Calculated properties

Formula & Case & Method & Remark & Result \\
\hline
a shorted capacitor of polar (Pca21) Hf0.5Zr0.5O2 (001) between Nb-ended NbN(111) electrodes & 8 cation planes thick, ordered alloy, rock-salt NbN strained to fit the film, abrupt single-domain model, polarization counted from cubic fluorite & TASK on r²SCAN+rVV10 geometries & the same calculation in r2SCAN+rVV10 missed its lab check; an electrode reconstructed; includes any change in the interface's bonding & electron barrier with polarization pointing away from the electrode minus that with it pointing toward the electrode 0.80 eV \\
shorted metal-ferroelectric-metal structure of Pca2_1 ZrO$_{2}$(001) with Ti-terminated TiN(111) as top and bottom electrodes & film thickness 8 cation planes, misfit strain taken up by rock-salt TiN, sharp interfaces, no domain walls, P measured from cubic fluorite & spin-polarized r²SCAN+rVV10 on geometries relaxed without spin & the same calculation in r2SCAN+rVV10 missed its lab check; a band edge is near the Fermi level in r2SCAN+rVV10, so carriers may spill into the film; includes any change in the interface's bonding & electron barrier with polarization pointing away from the electrode minus that with it pointing toward the electrode 0.57 eV \\
shorted metal-ferroelectric-metal structure of Pca2_1 Hf$_{0.5}$Zr$_{0.5}$O$_{2}$(001) with Ti-terminated TiN(111) as top and bottom electrodes & 8 cation planes thick, ordered alloy, rock-salt TiN strained to fit the film, abrupt single-domain model, polarization counted from cubic fluorite, with Ti in place of all the outermost cations at its top interface, at the top electrode & PBEsol on r²SCAN+rVV10 geometries & the same calculation in r2SCAN+rVV10 missed its lab check; sensitive to spin; includes any change in the interface's bonding & electron barrier with polarization pointing away from the electrode minus that with it pointing toward the electrode 0.52 eV \\
short-circuited Al(111)/HfO$_{2}$(001)/Al(111) capacitor with a polar Pca2_1 film & MFM stack with abrupt interfaces, single-domain FE of 8 cation layers, FCC aluminum strained to the FE lattice, P counted from nonpolar cubic fluorite & r²SCAN+rVV10 & this method missed its lab check; the electrode is strained by up to 7.3%; includes any change in the interface's bonding & electron barrier with polarization pointing away from the electrode minus that with it pointing toward the electrode -0.05 eV; thick-film-scaled change in the interfacial barrier E$_{C}$ − E$_{F}$ on ferroelectric switching (P away from minus toward the electrode) -0.05 eV; effective screening length λ -0.004 angstrom \\
tetragonal (P4mm) PbTiO$_{3}$(001) sandwiched between short-circuited Pt(001) electrodes & 16 cation planes thick, ending in TiO2 below and PbO above, fcc Pt strained to fit the film, abrupt single-domain model, at the bottom electrode & RPBE on r²SCAN+rVV10 geometries & the same calculation in r2SCAN+rVV10 missed its lab check; a band edge is near the Fermi level in r2SCAN+rVV10, so carriers may spill into the film; includes any change in the interface's bonding & electron barrier with polarization pointing away from the electrode minus that with it pointing toward the electrode 0.87 eV \\
shorted metal-ferroelectric-metal structure of Pca2_1 Hf$_{0.5}$Zr$_{0.5}$O$_{2}$(001) with C-terminated TaC(111) as top and bottom electrodes & 8 cation planes thick, ordered alloy, rock-salt TaC strained to fit the film, single domain, polarization counted from cubic fluorite & PBEsol with a finer k-mesh on r²SCAN+rVV10 geometries & the same calculation in r2SCAN+rVV10 missed its lab check; an electrode reconstructed; an interface reacted; includes any change in the interface's bonding & electron barrier with polarization pointing away from the electrode minus that with it pointing toward the electrode -0.18 eV \\
metal-ferroelectric-metal stack of (111)-oriented Pca2_1 Hf$_{0.5}$Zr$_{0.5}$O$_{2}$ and V(111) electrodes at zero bias & single-domain cation-ordered film of 6 cation layers, sharp interfaces, bcc V electrodes strained to the film lattice, P relative to cubic fluorite & PBEsol on r²SCAN+rVV10 geometries & the same calculation in r2SCAN+rVV10 missed its lab check; an electrode reconstructed; includes any change in the interface's bonding & electron barrier with polarization pointing away from the electrode minus that with it pointing toward the electrode -0.17 eV \\
a shorted capacitor of polar (Pca21) Hf0.5Zr0.5O2 (111) between Ru(0001) electrodes & 6 cation planes thick, ordered alloy, hcp Ru strained to fit the film, abrupt single-domain model, polarization counted from cubic fluorite, with Ta in place of all the outermost cations and 1/2 O added for each outermost cation at its top interface, at the top electrode & PBEsol on r²SCAN+rVV10 geometries & the same calculation in r2SCAN+rVV10 missed its lab check; includes any change in the interface's bonding & electron barrier with polarization pointing away from the electrode minus that with it pointing toward the electrode -0.09 eV \\
(0001)-oriented wurtzite-type GaN between B-terminated ZrB$_{2}$(0001) electrodes at zero bias & 8 cation layers thick, AlB$_{2}$-type ZrB$_{2}$ strained to match the film, abrupt interfaces, single domain & PBEsol with a finer k-mesh on r²SCAN+rVV10 geometries & the same calculation in r2SCAN+rVV10 missed its lab check; sensitive to the k-mesh; a band edge is near the Fermi level in r2SCAN+rVV10, so carriers may spill into the film; includes any change in the interface's bonding & electron barrier with polarization pointing away from the electrode minus that with it pointing toward the electrode -1.29 eV \\
shorted metal-ferroelectric-metal structure of Pca2_1 HfO$_{2}$(001) with W-terminated WN(0001) as top and bottom electrodes & thickness 8 cation planes, NiAs-structured WN strained in plane to the ferroelectric, atomically sharp interfaces, monodomain, polarization with respect to the cubic fluorite phase & PBEsol with a finer k-mesh on r²SCAN+rVV10 geometries & the same calculation in r2SCAN+rVV10 missed its lab check; the electrode is strained by up to 6.7%; includes any change in the interface's bonding & electron barrier with polarization pointing away from the electrode minus that with it pointing toward the electrode -0.40 eV \\
a shorted capacitor of polar (Pca21) Hf0.5Zr0.5O2 (111) between Mo-ended MoN(0001) electrodes & 6 cation planes thick, ordered alloy, NiAs-type MoN strained to fit the film, abrupt single-domain model, polarization counted from cubic fluorite & TASK on r²SCAN+rVV10 geometries & the same calculation in r2SCAN+rVV10 missed its lab check; the electrode is strained by up to 5.4%; includes any change in the interface's bonding & electron barrier with polarization pointing away from the electrode minus that with it pointing toward the electrode 0.30 eV \\
tetragonal (P4mm) BaTiO$_{3}$(001) sandwiched between MoO$_{2}$-terminated SrMoO$_{3}$(001) electrodes under short-circuit conditions & 17-cation-layer film, BaO termination, SrMoO$_{3}$ (cubic perovskite) strained to the film lattice, abrupt monodomain model & RPBE on r²SCAN+rVV10 geometries & the same calculation in r2SCAN+rVV10 missed its lab check; carriers spilled into the film in r2SCAN+rVV10, so barriers and fields reflect a pinned band edge, not the interface; includes any change in the interface's bonding & electron barrier with polarization pointing away from the electrode minus that with it pointing toward the electrode 0.52 eV \\
wurtzite-phase AlN(0001) layer between two palladium (110) contacts held at the same potential & ferroelectric: 8 cation layers, single domain, electrodes: FCC Pd strained to the ferroelectric, interfaces: abrupt & TASK on r²SCAN+rVV10 geometries & the same calculation in r2SCAN+rVV10 missed its lab check; includes any change in the interface's bonding & electron barrier with polarization pointing away from the electrode minus that with it pointing toward the electrode 0.98 eV \\
wurtzite AlN(0001) capacitor with shorted IrAl(110) electrodes & 8 cation layers thick, CsCl-type IrAl strained to match the film, abrupt interfaces, single domain & TASK on r²SCAN+rVV10 geometries & the same calculation in r2SCAN+rVV10 missed its lab check; the electrode is strained by up to 5.8%; sensitive to the k-mesh; includes any change in the interface's bonding & electron barrier with polarization pointing away from the electrode minus that with it pointing toward the electrode -0.05 eV \\
shorted metal-ferroelectric-metal structure of Pca2_1 Hf$_{0.5}$Zr$_{0.5}$O$_{2}$(001) with W-terminated WN(0001) as top and bottom electrodes & 8 cation planes in the ordered alloy film, lattice mismatch taken up by straining the NiAs-type WN, sharp-interface monodomain model, polarization relative to the cubic fluorite parent & PBEsol with a finer k-mesh on r²SCAN+rVV10 geometries & the same calculation in r2SCAN+rVV10 missed its lab check; the electrode is strained by up to 7.2%; includes any change in the interface's bonding & electron barrier with polarization pointing away from the electrode minus that with it pointing toward the electrode 0.06 eV \\
a shorted capacitor of wurtzite AlN (0001) between Mo(110) electrodes & 10 cation planes thick, bcc Mo strained to fit the film, abrupt single-domain model & PBEsol on r²SCAN+rVV10 geometries & the same calculation in r2SCAN+rVV10 missed its lab check; includes any change in the interface's bonding & electron barrier with polarization pointing away from the electrode minus that with it pointing toward the electrode -0.60 eV \\